{"compound": "GaN (wurtzite), In content 33.3% of cation sites", "system": "(0001) growth plane, -3% biaxial strain, one quasi-random Ga₃₂In₁₆N₄₈ simulation cell, free of domain walls", "method": "r²SCAN+rVV10", "remark": "not checked against measurements", "piezoelectric constant e33 [C/m²]": 0.61, "piezoelectric constant e31 [C/m²]": -0.78, "piezoelectric constant e15 [C/m²]": -0.54, "piezoelectric constant e31,f of a clamped film [C/m²]": -0.96}
{"compound": "amorphous Al₂O₃ surface with an OH density of 7.2 nm⁻²", "system": "reaction O-[C3H9Si]* + AlMe2(OiPr) → O-AlMe(OiPr)* + [C3H9Si]Me (AlMe2(OiPr) = isopropoxodimethylaluminium) at a full inhibitor layer of (dimethylamino)trimethylsilane (bound by SiMe3(NMe2) + H* → SiC3H9* + C2H7N; 2.7 per nm²), less one molecule per cell,, 1.11 nm² supercell", "method": "rev-vdW-DF2//r²SCAN+rVV10", "remark": "not checked against measurements; one patch of a glass that a learned potential made; the slab has a lower form", "reaction energy (from the separated reactants to the adsorbed products) [eV]": -0.97, "reaction energy (from the separated reactants to the separated products) [eV]": -0.59}
{"compound": "Au on Ta's site in amorphous Ru50Ta50", "system": "mean over sites", "method": "PBEsol on r²SCAN geometries", "remark": "not checked against measurements; a learned potential made the glass; only 2 sites gave a value; sites were chosen for an easy hop of the host's atom", "binding energy to a neighbouring Ta vacancy (positive if they attract) [eV]": 0.08, "barrier to hop into a neighbouring Ta vacancy [eV]": 0.76}
{"compound": "Ru(0001) with one hcp-bound O atom per four top-layer Ru atoms (2×2 periodicity)", "system": "O atom (bonded to C and Si; one of 2 alike) of intact adsorbed Si(OEt)4, surface concentration Γ = 0.99 nm⁻²", "method": "r²SCAN ΔSCF on r²SCAN+rVV10 geometries", "remark": "not checked against measurements; the hole is probably overscreened in this small cell", "core-level O 1s binding-energy shift (relative to O bonded to C and Si in gaseous Si(OEt)4, after adding the adsorbate-free surface's work function) [eV]": 0.26, "final-state (screening) part of the O 1s shift (relative to O bonded to C and Si in gaseous Si(OEt)4, after adding the adsorbate-free surface's work function) [eV]": -1.51}
{"compound": "Si(001)-(2×1):Cl at an in-plane strain of −3.0%", "system": "reaction H2(g) + Cl* → H* + HCl(g) (exchange with a surface group; the two bonds swap partners) at a surface Si atom, 2.22 nm² surface cell", "method": "ωB97M-V//r²SCAN+rVV10 with a CCSD(T) cluster correction", "remark": "not checked against measurements", "activation barrier (from the adsorbed state) [eV]": 2.43, "transition-state energy (relative to the separated reactants) [eV]": 2.39, "reverse barrier (from the adsorbed products) [eV]": 1.87}
{"compound": "AgCd", "space_group": "Pm-3m", "system": "r2SCAN structure", "method": "r²SCAN + spin-orbit coupling", "remark": "the lattice has imaginary phonons at 295 K in one or more functionals", "product ρλ of resistivity and mean free path (constant mean free path) [×10⁻¹⁶ Ω m²]": 9.08}
{"compound": "H adatom on Mo(110) precovered with 3.6 Br atoms per nm²", "system": "surface cell area 1.12 nm²", "method": "RPBE//rev-vdW-DF2", "remark": "the same calculation in rev-vdW-DF2 missed its lab check on clean surfaces", "formation energy (against H2(g)) [eV]": -0.54, "change in adsorption energy from the clean surface (positive if weaker) [eV]": 0.04}
{"compound": "non-crystalline In–Ga–Zn oxide with [In]:[Ga]:[Zn] = 2:1:1", "system": "O atom (bonded to 1 In and 2 Ga at 1.89 to 2.17 Å), melt-quench model no. 5, without defects", "method": "r2SCAN", "remark": "such values missed their lab check; a learned potential made the glass", "quadrupole coupling C_Q of ¹⁷O [MHz]": 5.74, "field-gradient asymmetry η": 0.55}
{"compound": "electron-attachment-induced cleavage of vapor-phase TaFCl₄ into neutral TaCl₄ and the atomic fluorine anion", "method": "B2GP-PLYP-D3(BJ)//ωB97X-D3(BJ)", "remark": "not checked against measurements", "thermochemical threshold energy at 0 K [eV]": 2.04}
{"compound": "interstitial O at the coincidence interface of NiAl(110) with two sheets of graphene", "system": "one solute atom per 1.04 nm², matched at 9:20 surface cells, rotated by 30°, graphene strained by 0.8% and -1.2%", "method": "RPBE+D4", "remark": "the same calculation in r2SCAN missed its lab check; an idealized interface, with no sites tried inside the graphene", "Rice-Wang change in the work of separation per solute atom (negative if embrittling) (solute on the graphene fracture surface) [eV]": 4.01}
{"compound": "O-transfer step from adsorbed CH₃O to the Co(0001) surface, CH₃O* → CH₃* + O*", "method": "harmonic transition-state theory on RPBE//rev-vdW-DF2", "log10 of the forward rate constant in s⁻¹ (200 °C)": -1.7, "log10 of the forward rate constant in s⁻¹ (300 °C)": 0.9, "log10 of the forward rate constant in s⁻¹ (400 °C)": 2.8, "log10 of the backward rate constant in s⁻¹ (300 °C, per site at unit coverages)": -1.8}
{"compound": "one Li atom on a free-standing octahedral (1T) PtS₂ monolayer missing one S atom from the upper face and a nearest S atom from the lower face", "system": "relaxed adsorption geometry", "method": "r²SCAN+rVV10", "remark": "this method missed its lab check", "distance from the sheet's mid-plane [Å]": 2.14}
{"compound": "Ca-Ta co-doped wurtzite AlN with 4.17% Ca and 2.08% Ta on the cation sites", "system": "fully relaxed Al₄₅Ca₂TaN₄₈ supercell, one special quasi-random structure", "method": "r²SCAN+rVV10", "volume per cation site [Å³]": 21.37, "c/a ratio": 1.594, "mean internal parameter u": 0.3829}
{"compound": "reaction [Co(H₂O)₆]²⁺ + HPO₄²⁻ ⇌ [Co(HPO₄)(H₂O)₅] + H₂O in aqueous solution", "system": "ligand, in any protonation state: phosphate", "method": "LC-ωPBE-D3(BJ)/SMD//B3LYP-D4 with no outer waters", "remark": "the same calculation in ωB97M-V/SMD missed its lab check; the method's mean absolute error on like measurements is 8.8 log units; a structure keeps a stray imaginary mode", "log10 of the binding constant at 25 °C": 13.1}
{"compound": "WS₂ (2H polytype, P63/mmc) containing 7.7×10²⁰ P atoms per cm³ on 2.08% of its S lattice sites", "system": "bulk layered material, ordered neutral dopants, lattice constants fixed at pristine r2SCAN+rVV10 values, SOC neglected", "method": "r²SCAN on r²SCAN+rVV10 geometries", "remark": "not checked against measurements", "dopant scattering potential for holes (rms matrix element times cell volume, between states 0.66 Å⁻¹ apart and 0.67 eV from the band edge) [eV Å³]": 99}
{"compound": "ZnS (zinc sulfide)", "space_group": "F4̄3m", "system": "glide on (110) with slip vector 1/2[11̄0]", "method": "r2SCAN", "remark": "not checked against measurements", "unstable stacking fault energy (relaxed only along the normal) [mJ/m²]": 1162, "fraction of the slip at the energy's maximum (relaxed only along the normal)": 0.5, "greatest restoring stress (relaxed only along the normal) [GPa]": 10.52}
{"compound": "WC", "space_group": "P-6m2", "system": "interstitial Cu", "method": "optB86b-vdW on r²SCAN geometries", "remark": "not checked against measurements", "solution energy (against bulk Cu) [eV]": 6.41}
{"compound": "α-cristobalite SiO2(101) with 4.9 OCH3 per nm²", "system": "recoil ejection of H from the surface, kick along the outward normal to the H atom, which has 1 H-C bond to the surface and is outermost, 1.63 nm² cell at 0 K, one trajectory after a recoil of 4.96 eV", "method": "r²SCAN molecular dynamics", "force pulling the H back (at 1.88 fs) [eV/Å]": 4.39, "force pulling the H back (at 4.51 fs) [eV/Å]": 2.35, "force pulling the H back (at 8.66 fs) [eV/Å]": 0.76, "force pulling the H back (at 14.52 fs) [eV/Å]": 0.29, "force pulling the H back (at 21.93 fs) [eV/Å]": 0.10}
{"compound": "InGaZnO₄ (amorphous, low density, 4.75 g/cm³)", "system": "O atom (neighbours Ga at 1.91 Å (which has 4 O), Zn at 2.04 Å (4 O), In at 2.19 Å (5 O), In at 2.40 Å (4 O); 2.81 Å from the defect) at interstitial H (charge -1; as H on metal; nearest metals In at 1.8 Å, Ga at 2.7 Å, Zn at 2.8 Å, Ga at 3.1 Å and In at 3.3 Å)", "method": "r²SCAN ΔSCF", "remark": "not checked against measurements; a learned potential made the glass; usually not the lowest form at this charge; without the cell's charged background, about 0.2 eV higher per unit of positive charge", "core-level O 1s binding-energy shift (relative to its element's mean in the defect-free film) [eV]": 0.12}
{"compound": "Al(CH₂CHCH₂)(CH₃)₂* → Al(CH₂CHCH₂)(CH₃)* + CH₃* on Al/Ni-terminated NiAl(110)", "method": "harmonic transition-state theory on r²SCAN+rVV10//rev-vdW-DF2", "remark": "the same calculation in rev-vdW-DF2 missed its lab check on barriers", "log10 of the forward rate constant in s⁻¹ (200 °C)": 8.5, "log10 of the forward rate constant in s⁻¹ (300 °C)": 9.2, "log10 of the forward rate constant in s⁻¹ (400 °C)": 9.7, "log10 of the backward rate constant in s⁻¹ (300 °C, per site at unit coverages)": 9.3, "log10 of the reaction probability per collision from the gas (300 °C)": 0.0}
{"compound": "clean TiN(100) surface", "system": "trimethoxy(phenyl)silane adsorbed, 1.16 nm² supercell", "method": "r²SCAN+rVV10", "remark": "not checked against measurements; crowded by its periodic images", "molecular adsorption energy (negative if bound) [eV]": -2.49}
{"compound": "HF attack on a Hf(OH)₃-OHf(OH)₃ cluster representing HfO₂ with Hf–O bond rupture in aqueous medium", "system": "with 3 extra explicit water molecules and 1 M etchant, route where the new group first attaches to the metal", "method": "LC-ωPBE-D3(BJ)/SMD//B3LYP-D4", "remark": "this method missed its lab check; includes the metal's uptake of water; the metal may hold too few waters; forms with a further bridge, which can be much lower, were left out", "Gibbs energy of the reactant complex relative to the separated reactants (25 °C) [kJ/mol]": -87.3, "Gibbs energy of the first transition state relative to the separated reactants (Hf-F forms, 25 °C) [kJ/mol]": -68.9, "Gibbs energy of the intermediate relative to the separated reactants (with the bond whole and a new group other than water on the metal, 25 °C) [kJ/mol]": -150.4, "Gibbs energy of the second transition state relative to the separated reactants (Hf-O breaks and H transfer, 25 °C) [kJ/mol]": -93.3, "Gibbs energy of the product complex relative to the separated reactants (25 °C) [kJ/mol]": -109.1}
{"compound": "one Sb atom on free-standing graphene with a Stone-Wales defect", "method": "HSE06+rVV10 on r²SCAN+rVV10 geometries", "remark": "the same calculation in r2SCAN+rVV10 missed its lab check", "binding energy (at its deepest site, against the free atom, positive if bound) [eV]": 0.46, "energy relative to the free atom (at the transition state for passing through) [eV]": 6.27, "energy relative to an adatom on the pristine sheet (at its deepest site) [eV]": -0.27, "energy relative to an adatom on the pristine sheet (at the transition state for passing through) [eV]": 6.46}
{"compound": "HfSi (hafnium silicide)", "space_group": "Pnma", "system": "Si–vacancy pair on the Hf sublattice", "method": "PBEsol + transition-state theory with r²SCAN vibrations", "remark": "the same calculation in r2SCAN missed its lab check on diffusion in compounds; a lower path may exist", "log10 of the defect's own diffusion coefficient in cm²/s at 300 °C (along b)": -26.8}